Simulation summary

at 0 K, r²SCAN gives AgAlSnSe₄ (silver aluminum tin selenide) (I4̄, No. 82) a largest clamped electro-optic coefficient of 6.57 pm/V, a maximum clamped electro-optic figure of merit n³r of 113.7 pm/V and a maximum ratio of clamped n³r to the dielectric constant in the field direction of 12.54 pm/V.
at 0 K, r²SCAN gives RbAg₃Nb₄O₁₂ (rubidium silver niobium oxide) (Pm, No. 6) a largest clamped electro-optic coefficient of 174.63 pm/V, a maximum clamped electro-optic figure of merit n³r of 2337.6 pm/V and a maximum ratio of clamped n³r to the dielectric constant in the field direction of 16.15 pm/V.
at 0 K, PBEsol predicts that BaWN₃ (barium tungsten nitride) (P1, No. 1) has a largest clamped electro-optic coefficient of 13.17 pm/V, a maximum clamped electro-optic figure of merit n³r of 391.7 pm/V and a maximum ratio of clamped n³r to the dielectric constant in the field direction of 19.76 pm/V.
at 0 K, r²SCAN predicts that 24R-carborundum has a largest clamped electro-optic coefficient of 0.35 pm/V, a maximum ratio of clamped n³r to the dielectric constant in the field direction of 0.60 pm/V and a maximum clamped electro-optic figure of merit n³r of 6.1 pm/V.
at 0 K, the Pockels tensor predicts that Li₃Al₂Nb₃O₁₂ (lithium aluminum niobium oxide) (R3̄, No. 148) has a largest clamped electro-optic coefficient of 0.00 pm/V, a maximum ratio of clamped n³r to the dielectric constant in the field direction of 0.00 pm/V and a maximum clamped electro-optic figure of merit n³r of 0.0 pm/V.
at 0 K, r²SCAN predicts that NaNbSi₂O₇·3H₂O (P1, No. 1) has a largest clamped electro-optic coefficient of 15.73 pm/V, a best-direction ratio of clamped n³r to the dielectric constant along the field of 8.99 pm/V and a maximum clamped electro-optic figure of merit n³r of 84.8 pm/V.
at 0 K, r²SCAN predicts that Zn₂NCl (I4̄2d, No. 122) has a largest clamped electro-optic coefficient of 8.02 pm/V, a maximum clamped electro-optic figure of merit n³r of 78.0 pm/V and a maximum ratio of clamped n³r to the dielectric constant in the field direction of 5.60 pm/V.
at 0 K, r²SCAN gives defect chalcopyrite mercury gallium sulfide (I4̄, No. 82) a largest clamped electro-optic coefficient of 5.85 pm/V, a maximum clamped electro-optic figure of merit n³r of 87.5 pm/V and a maximum ratio of clamped n³r to the dielectric constant in the field direction of 7.80 pm/V.
at 0 K, r²SCAN gives NaAsP₂Se₃S₃ (R3, No. 146) a largest clamped electro-optic coefficient of 13.95 pm/V, a maximum clamped electro-optic figure of merit n³r of 254.0 pm/V and a best-direction ratio of clamped n³r to the dielectric constant along the field of 14.07 pm/V.
at 0 K, r²SCAN gives SnWO4 (Pc) a largest clamped electro-optic coefficient of 12.69 pm/V, a maximum clamped electro-optic figure of merit n³r of 139.8 pm/V and a maximum ratio of clamped n³r to the dielectric constant in the field direction of 6.11 pm/V.
at 0 K, the Pockels tensor predicts that tetragonal BIT has a largest clamped electro-optic coefficient of 0.00 pm/V, a maximum ratio of clamped n³r to the dielectric constant in the field direction of 0.00 pm/V and a maximum clamped electro-optic figure of merit n³r of 0.0 pm/V.
at 0 K, the Pockels tensor predicts that tetragonal lanthanum oxide chloride has a largest clamped electro-optic coefficient of 0.00 pm/V, a maximum ratio of clamped n³r to the dielectric constant in the field direction of 0.00 pm/V and a maximum clamped electro-optic figure of merit n³r of 0.0 pm/V.
at 0 K, r²SCAN+rVV10 gives MoO₂(TeO₃) (P2₁, No. 4) a largest clamped electro-optic coefficient of 21.46 pm/V, a maximum clamped electro-optic figure of merit n³r of 249.9 pm/V and a best-direction ratio of clamped n³r to the dielectric constant along the field of 11.78 pm/V.
at 0 K, the Pockels tensor gives LiCa₂ScO₄ (lithium calcium scandium oxide) (I4/mmm, No. 139) a largest clamped electro-optic coefficient of 0.00 pm/V, a maximum ratio of clamped n³r to the dielectric constant in the field direction of 0.00 pm/V and a maximum clamped electro-optic figure of merit n³r of 0.0 pm/V.
at 0 K, r²SCAN predicts that KBiHf₂O₆ (potassium bismuth hafnium oxide) (R3, No. 146) has a largest clamped electro-optic coefficient of 14.84 pm/V, a maximum clamped electro-optic figure of merit n³r of 146.7 pm/V and a maximum ratio of clamped n³r to the dielectric constant in the field direction of 5.57 pm/V.
at 0 K, r²SCAN predicts that WSb₂O₆ (Pc, No. 7) has a largest clamped electro-optic coefficient of 17.19 pm/V, a maximum clamped electro-optic figure of merit n³r of 243.4 pm/V and a maximum ratio of clamped n³r to the dielectric constant in the field direction of 6.90 pm/V.
at 0 K, r²SCAN predicts that LiWO₂(PO₄) (P1, No. 1) has a largest clamped electro-optic coefficient of 12.77 pm/V, a maximum clamped electro-optic figure of merit n³r of 96.9 pm/V and a maximum ratio of clamped n³r to the dielectric constant in the field direction of 9.79 pm/V.
at 0 K, the Pockels tensor gives BaPbBr3Cl (P21/m) a largest clamped electro-optic coefficient of 0.00 pm/V, a maximum ratio of clamped n³r to the dielectric constant in the field direction of 0.00 pm/V and a maximum clamped electro-optic figure of merit n³r of 0.0 pm/V.
at 0 K, r²SCAN+rVV10 predicts that In₃AlSe₆ (indium aluminum selenide) (P1, No. 1) has a largest clamped electro-optic coefficient of 2.43 pm/V, a maximum clamped electro-optic figure of merit n³r of 40.8 pm/V and a best-direction ratio of clamped n³r to the dielectric constant along the field of 3.20 pm/V.
at 0 K, PBEsol predicts that Ba₂TiOF₆ (Cc, No. 9) has a largest clamped electro-optic coefficient of 27.59 pm/V, a maximum clamped electro-optic figure of merit n³r of 169.5 pm/V and a maximum ratio of clamped n³r to the dielectric constant in the field direction of 11.20 pm/V.
at 0 K, r²SCAN predicts that Ba₂SeO₅ (I4mm, No. 107) has a largest clamped electro-optic coefficient of 1.30 pm/V, a best-direction ratio of clamped n³r to the dielectric constant along the field of 0.68 pm/V and a maximum clamped electro-optic figure of merit n³r of 7.1 pm/V.
at 0 K, the Pockels tensor gives alpha-Cs3Sb2Cl9 (P-3m1) a largest clamped electro-optic coefficient of 0.00 pm/V, a best-direction ratio of clamped n³r to the dielectric constant along the field of 0.00 pm/V and a maximum clamped electro-optic figure of merit n³r of 0.00 pm/V.
at 0 K, r²SCAN gives Ag₂AuI₃ (silver gold iodide) (C2, No. 5) a largest clamped electro-optic coefficient of 5.52 pm/V, a maximum clamped electro-optic figure of merit n³r of 67.3 pm/V and a best-direction ratio of clamped n³r to the dielectric constant along the field of 7.68 pm/V.
at 0 K, r²SCAN gives TlClO3 (R3m) a largest clamped electro-optic coefficient of 10.29 pm/V, a maximum clamped electro-optic figure of merit n³r of 59.9 pm/V and a maximum ratio of clamped n³r to the dielectric constant in the field direction of 3.70 pm/V.